First-principles data

Task: estimate the r2SCAN result for tetragonal MoP (I4₁md, #109).
Answer: Mo d-band centre (occupied states only) -3.43 eV